{"compound": "amorphous Al2O3 film on amorphous InGaZnO4", "system": "O vacancy with added F (charge +1; 2.3 Å into the amorphous InGaZnO4 from the interface; nearest its centre are F at 0.0 Å, Ga at 1.9 Å and Zn at 2.1 Å) in a stack", "method": "PBEsol on HSE06 geometries", "remark": "atoms' shifts narrowly missed their lab check; one small model of the interface", "initial-state Zn 2p XPS shift produced by the defect at a single atomic site 3.3 Å from its center [eV]": 0.26, "defect-induced ΔEB(O 1s) (initial state, averaged over 2 atoms 3.4 Å from the defect center) [eV]": 0.26}
{"compound": "a-SiO2/a-InGaZnO4 stack (model 2)", "system": "O vacancy with added 2 F (charge 0; 2.9 Å into the amorphous InGaZnO4 from the interface; nearest its centre are F at 1.1 Å, F at 1.3 Å and Ga at 2.0 Å) in a stack", "method": "PBEsol on HSE06 geometries", "remark": "atoms' shifts narrowly missed their lab check; one small model of the interface; includes a wider rearrangement of the stack", "initial-state Zn 2p XPS shift produced by the defect at a single atomic site 3.0 Å from its center [eV]": -0.62, "initial-state O 1s XPS shift produced by the defect at a single atomic site 3.1 Å from its center [eV]": -0.90, "initial-state In 3d XPS shift produced by the defect at a single atomic site 3.2 Å from its center [eV]": 0.39, "initial-state O 1s XPS shift produced by the defect at a single atomic site 3.2 Å from its center [eV]": 0.17, "defect-induced initial-state O 1s binding-energy shift for one atom 3.3 Å from the defect center (3rd highest value among 3 site types at that distance) [eV]": -0.06, "initial-state O 1s core-level shift (CLS) in binding energy due to the defect for a single atom at 3.3 Å from its centre (2nd highest in value of 3 inequivalent sites there) [eV]": 0.00}